Simulation summary

When a Sb dopant on an Al site in PtAl2 (Fm-3m) (chemical-potential range limited by precipitation of the pure elements or by vacancies forming spontaneously, without other compounds as competing phases) is calculated with r²SCAN (remark: not checked against measurements), the solution energy of Sb under Pt-rich conditions, relative to bulk Sb is -0.43 eV and the solution energy of Sb under Al-rich conditions, relative to bulk Sb is 1.02 eV.

We ran PBEsol on r²SCAN geometries on a K dopant on an Al site in NbAl3 (I4/mmm) (most favorable crystallographically distinct site, rich conditions limited only by the pure elements or spontaneous vacancies, no other intermetallics or compounds included) (remark: not checked against measurements) and found that its solution energy of K under Nb-rich conditions, relative to bulk K is 4.62 eV and its solution energy of K under Al-rich conditions, relative to bulk K is 5.19 eV.

When Si_Hf at the 180° domain wall on (010) in polar orthorhombic Hf0.5Zr0.5O2 (space group Pca2_1) (with the tetragonal pattern reversed and the polar layers in register, which is locally Pbca, cations ordered in planes that alternate along c, at +1% biaxial strain across the polar axis, charge 0, defect at (0, 0, 0) of the non-polar parent's cell, one defect per 53 Å² of wall) is calculated with r²SCAN on r²SCAN+rVV10 geometries (remark: not checked against measurements), the energy of attraction between the defect and the domain wall (negative if they repel) is -0.035 eV and the absolute difference in defect energy between the two domains is 0.001 eV.

We ran HSEsol on a Li dopant on a Be site paired with a Li dopant on a Be site in bromellite (BeO) (charge-state-specific ground-state geometry) (remark: not checked against measurements) and found that its relaxation volume for q = -1, E_F at the VBM is 9.6 Å3, its V_rel (q = -1, E_F = CBM) is 1.6 Å3, its strain derivative of the defect formation energy, dE_f/dε, for biaxial tension in the (001) plane, q = -1, E_F at the VBM is -354 meV/%, its strain derivative of the defect formation energy for uniaxial stress along [100] (tensile strain positive), charge state -1, E_F at the VBM, minimum over defect orientations is -137 meV/% and its formation energy change per unit tensile strain under [100] uniaxial stress, highest value over orientations, q = -1, E_F at the valence band maximum is -130 meV/%.

We ran rev-vdW-DF2//r²SCAN+rVV10 on the ligand transfer F* + AlCl(CH3)2 → CH3* + AlFCl(CH3), which hands CH3 to a top Sc atom (originally bonded to 5 F; already with 1 CH3 in place of as many F) on fivefold site of ScF3(100) (1.62 nm² surface cell) (remark: not checked against measurements; other bonds change too; the product has a lower form) and found that its energy change of reaction, separated reactants to products after desorption is 1.68 eV and its desorption energy (E_des) of the gas-phase product is 1.93 eV.

When N interstitial migration in GaAs (path: the lowest for long-range travel, charge -1) is calculated with HSE, the migration energy is 1.72 eV.

When a Fe dopant on a Hf site in hafnon (HfSiO4) (M_tot = 7 μ_B at q = +1, M_tot = 6 μ_B at q = 0, metastable state at q = 0) is calculated with r²SCAN (remark: the carrier changes its orbital on the way; one charge would lose its carrier to a band; depends on the cell's size; from an extrapolated curve; such barriers missed their lab check, and real ones can be far lower), the hole capture barrier E_b (classical, CCD, initial charge state q = 0) is 0.18 eV and the Marcus hole-capture barrier, q = 0 is 0.18 eV.

When Mg/Au(111) (single adatom) is calculated with r²SCAN+rVV10, the d_TS(ad–Au), shortest, lowest-barrier hop is 2.53 Å, the elevation above the unadsorbed surface's outermost atom at the activated state of the easiest hop is 1.88 Å, the Bader charge at the transition state of the lowest-barrier hop is 1.33 e and the adatom spin moment magnitude (Hirshfeld) at the lowest-barrier hopping saddle point is 0.00 μB.

We ran RPBE + harmonic transition-state theory on rescaled r²SCAN geometries and vibrations on He interstitial migration in TiAlN2 (I41/amd) (in the direction of most rapid transport, [001]) (remark: not checked against measurements; most of the impurity would be trapped at vacancies, so a measured diffusivity would be lower) and found that its log₁₀ D (D in m²/s) at 100 °C is -9.5, its log₁₀ D (D in m²/s) at 400 °C is -8.3, its log₁₀ D (D in m²/s) at 800 °C is -7.7, its diffusion E_a (local Arrhenius slope, 400 °C) is 0.21 eV and its log₁₀ of the diffusivity prefactor in m²/s at 400 °C is -6.7.

We ran RPBE on rescaled r²SCAN geometries on interstitial O in CoSi2 (Fm-3m) (H2O and H2 partial pressures of 1 bar each, compound formation neglected) (remark: not checked against measurements) and found that its log₁₀ solubility of O (O/host atomic ratio) at 100 °C is -22.8, its log₁₀ solubility of O (O/host atomic ratio) at 400 °C is -13.0 and its log₁₀ solubility of O (O/host atomic ratio) at 800 °C is -8.3.

We ran PBEsol on r²SCAN geometries on Bi diffusion by exchange with a vacancy in CuAl2 (I4/mcm) (replacing aluminum, with an aluminum-site vacancy as its partner) (remark: not checked against measurements) and found that its E_b(solute–vacancy), with E_b > 0 for attraction is 0.67 eV.

When an In atom (bonded to 6 O; 2.90 Å from the defect) at interstitial H (charge -1; as a hydroxyl; nearest metals In at 2.4 Å, In at 2.6 Å, In at 2.6 Å, In at 2.9 Å and In at 2.9 Å) in amorphous In2O3 is calculated with HSE06 on r²SCAN geometries (remark: such values missed their lab check, which had only other elements; a learned potential made the glass; it may ionize in a larger cell; metals trap two of the electrons, and in HSE06 such forms are almost never as stable as charge +1; includes a lasting rearrangement of the glass), the C_Q (e²qQ/h) of ¹¹⁵In is 289 MHz.